DFT results

1. amorphous InGaZnO4, In atom (bonded to 6 O; 3.53 Å from the defect) at an O vacancy holding one H (charge -1; as H on metal; the missing O was bonded to 1 In, 1 Ga and 1 Zn; nearest metals In at 1.8 Å, Zn at 1.9 Å, Ga at 2.1 Å, In at 2.7 Å and In at 3.5 Å): HSE06 on r2SCAN geometries (remark: such values missed their lab check, which had only other elements; a learned potential made the glass; it may ionize in a larger cell; metals trap two of the electrons, and in HSE06 such forms are almost never as stable as charge +1) indium-115 quadrupolar coupling C_Q 118 MHz
2. single Mo adatom on α-cristobalite SiO2(101) with 2.4 OSiMe3 and 2.4 OH per nm², without surface reaction: r2SCAN+rVV10 (remark: this method missed its lab check; an atom lies within the surface) E_bind vs. free atom (> 0 if bound) 0.44 eV
3. F* on Ru(0001) with 1 ML H* in fcc hollows, coverage 0.99 per nm², reacted: HF (with H from the surface, unbound): r2SCAN+rVV10 (remark: not checked against measurements; other products may be lower) ΔE_ads, reactive, from the gas phase (exothermic < 0) -3.34 eV
4. amorphous-phase HfO2, θ(F) = 6.7 nm⁻², reaction Hf(OCH3)3* + F* + Si(CH3)3(OCH3)(g) → Hf(OCH3)4* + SiF(CH3)3(g) at a top Hf atom (originally bonded to 5 F and 1 O), 1.19 nm² supercell: HSE06-D3(BJ)//r2SCAN+rVV10 (remark: not checked against measurements; one patch of a glass that a learned potential made; the surface is metastable, as it has a lower form) reaction energy of the ligand uptake step -0.27 eV
5. cubic Cu in Fm-3m, ruthenium impurity atom on the (111) facet, stepped (557) surface, no reconstruction, close-packed A steps separated by 12.4 Å terraces, one topmost-layer Cu replaced by Ru every 7.6 Å along the bottom of the step: r2SCAN+rVV10 on rescaled PBEsol geometries Ru magnetic moment 0.8 μ_B